First-principles data

Within MS-B86bl, Co3Si (space group P63/mmc) (+2.4% uniaxial strain along [0001]) is found to have a volume per atom of 10.3 Å³/atom.

orthorhombic Rh5Pb3 intermetallic (space group No. 65) was studied in HISS, where its volume per atom equals 16.7 Å³/atom.

Within N12, tetragonal Nb2PtAu intermetallic (space group No. 139) is found to have a volume per atom of 16.5 Å³/atom.

Within DFT-r2SCAN, orthorhombic Ti3N2O3 (space group No. 63) is found to have a volume per atom of 11.4 Å³/atom.

Within r2SCAN+D4, tetragonal BaKSF (space group No. 129) is found to have a volume per atom of 25.3 Å³/atom.

Within MACE-MPA-0 (machine-learned potential), cubic ordered Ta0.5Nb0.5V2 (space group No. 216) is found to have a volume per atom of 15.2 Å³/atom.

Within PET-OMat-S (machine-learned potential), rhombohedral ordered Mg0.2Hg0.6Zn0.2Te (space group No. 160) (at a pressure of 1.5 GPa) is found to have a volume per atom of 33.6 Å³/atom.

rhombohedral CaPd2Sn intermetallic (space group No. 166) (under uniaxial strain of +3% in the [1-100] direction) was studied in DFT-PBEsol, where its volume per atom equals 20.5 Å³/atom.

Within HSE12s, trigonal Y3PdZn2 intermetallic (space group No. 164) is found to have a volume per atom of 22.7 Å³/atom.

trigonal ordered Sr0.5Ca0.5HgSn (space group No. 156) was studied in BEEF-vdW, where its volume per atom equals 29.6 Å³/atom.

cubic CuAl3 intermetallic (space group No. 223) was studied in DFT-r2SCAN, where its volume per atom equals 14.8 Å³/atom.

tetragonal Mg4Bi2O (magnesium bismuth oxide) (space group No. 139) was studied in r2SCAN+rVV10, where its volume per atom equals 20.1 Å³/atom.

cubic Zn3Ge (zinc germanide) (space group No. 221) was studied in DFT-HSE06, where its volume per atom equals 16.3 Å³/atom.

orthorhombic HfSnO4 (hafnium tin oxide) (space group No. 65) was studied in PET-MAD-S 1.6+D3(BJ) (machine-learned potential), where its volume per atom equals 12.3 Å³/atom.

Within DFT-r2SCAN, hexagonal CaYPd4Mg2 intermetallic (space group No. 187) is found to have a volume per atom of 19.8 Å³/atom.

rhombohedral Ca3Al2Te6 (calcium aluminum telluride) (space group No. 146) was studied in DFT-r2SCAN, where its volume per atom equals 38.4 Å³/atom.